Simulation summary

When Au$_2$Mg$_4$Sr (P4$_2$/mnm) is calculated with r²SCAN, the (ρλ)_max (worst transport axis) is 19.5 ×10⁻¹⁶ Ω m². When Na$_2$Ge$_3$P$_3$ (C2/m) is calculated with r²SCAN, the stiffness coefficient c$_{46}$ is 8.6 GPa. We ran r²SCAN on BaSr3Nb4O12 (P4/mmm) and found that its CIELAB lightness is 63, its CIELAB a* is 55, its CIELAB b* is 63 and its CIELAB chroma C* is 83. We ran r2SCAN+rVV10 shifted to the HSE06 gap on AcLiCs$_2$Cl$_6$ (Fm-3m) and found that its threshold energy for direct absorption of 10 per micrometer is 7.03 eV, its direct absorption coefficient at 589 nm is 0.00 per μm and its η$_{max}$ of an ideal 0.5 μm thick solar cell (direct transitions only) is 0.0 %. When Pt$_2$Ni (Immm) is calculated with r²SCAN, the Ni-3d N(E$_F$) per eV per Ni atom is 1.25 and the Pt-5d N(E$_F$) per eV per Pt atom is 0.81. We ran r²SCAN on ZrAg$_2$F$_8$ (P-3m1) and found that its electric field gradient V$_{zz}$ at Ag is 25.0 ×10²¹ V/m², its EFG asymmetry parameter η at the Ag site is 0.00, its electric field gradient V$_{zz}$ at Zr is 10.1 ×10²¹ V/m², its EFG asymmetry parameter η at the Zr site is 0.00, its abs(C$_Q$) for Zr is 43.2 MHz and its highest ν$_{NQR}$(Zr) is 13.0 MHz. When Al$_2$CuO$_4$ (P1) is calculated with r2SCAN+U, the mean atoms-in-molecules (AIM) charge on Cu is 1.22 e, the mean atoms-in-molecules (AIM) charge on Al is 2.58 e and the mean atoms-in-molecules (AIM) charge on O is -1.60 e. We ran r²SCAN on CuPtY$_2$ (Pmc2$_1$) and found that its bulk modulus is 92 GPa.